Calculations on a T-phase (P4mm) BaTiO3 (001) layer between two grounded Fe (001) contacts (16 cation planes thick, ending in TiO2 below and BaO above, bcc Fe strained to fit the film, abrupt single-domain model, polarized away from the top interface, reached by spontaneous reversal from the opposite polarity) with RPBE on r2SCAN+rVV10 geometries (remark: not checked against measurements; carriers spilled into the film in r2SCAN+rVV10, so barriers and fields reflect a pinned band edge, not the interface) yield an out-of-plane electric field in the film (negative if it opposes the polarization) of -0.2 MV/cm. With HSE06 on r2SCAN geometries, we obtain for an extra Mo atom in amorphous SrTiO3 (Fermi level at mid-gap) (remark: not checked against measurements; a learned potential made the glass) a most stable charge state of 4 e. Calculations on an O atom (bonded to 1 Ga and 3 Zn at 1.90 to 2.12 Å) in amorphous Ga-Zn-O with Ga:Zn = 1:5 (melt-quench model no. 5, without defects) with r2SCAN with semicore states (remark: such values missed their lab check; a learned potential made the glass) yield a quadrupole coupling C_Q of ¹⁷O of 3.41 MHz. With r2SCAN+rVV10, we obtain for MoCl5 adsorbed on fluorinated bixbyite Y2O3(111), with 3.1 bridging F per nm² (coverage 0.52 per nm², intact) a shortest bond from adsorbate Cl to surface Y of 2.73 Å, a shortest bond from adsorbate Mo to surface O of 1.83 Å and a largest change in Mo-Cl bond length on adsorption of 0.306 Å. Calculations on a bilayer of HfSSe (Se-Hf-S from the bottom) on GaSe sliding from AbbA BaC to AbbA CbA stacking (site order bottom to top, uppercase = anion, coherently strained layers) with DFT (LDA) (remark: not checked against measurements) yield a peak interlayer shear stress (out of AbbA CbA stacking) of 477 MPa. Calculations on the band of the C-H stretch of CH3 bonded to N (the lower in wavenumber of 2 such; one mode per cell) at the reacting site after the step SiMe3(NMe2) → SiMe3* + NMe2* on pristine m-ZrO2(-111) surface (slab model with a cell area of 1.3 nm²) with r2SCAN+rVV10 (remark: the product may have lower forms) yield a mean length of the stretching bonds of 1.121 Å and a Cartesian force constant between the bond's two atoms (along the bond) of 23.1 eV/Å². With HSE06 on r2SCAN+rVV10 geometries, we obtain for Tm-doped antipolar orthorhombic Pbca Hf0.5Zr0.5O2 with 12.5% Tm on the cation sites and 3.12% charge-compensating O vacancies on the O sites (fully relaxed Hf14Zr14Tm4O62 supercell, one special quasi-random structure) (remark: not checked against measurements; 4f levels left out) a calculated band gap (counting any defect levels) of 5.33 eV. Calculations on an unsupported 3.11-nm-thick nanosheet with (110) faces, made of Al2Cu (space group I4/mcm) (29-layer slab, Al-terminated on both sides, outermost Al–Al interlayer spacing 1.35 Å before relaxation, ordered F adlayer on the top surface at 4.9 atoms/nm², transport along [001] at 300 K) with RPBE on rescaled r2SCAN geometries (remark: not checked against measurements) yield a ballistic conductance per width (Fermi level shifted by -0.2 eV) of 27.1 G₀/nm, a ballistic conductance per width (Fermi level shifted by -0.1 eV) of 27.8 G₀/nm, a ballistic conductance per width (Fermi level shifted by +0.1 eV) of 27.8 G₀/nm and a ballistic conductance per width (Fermi level shifted by +0.2 eV) of 26.2 G₀/nm.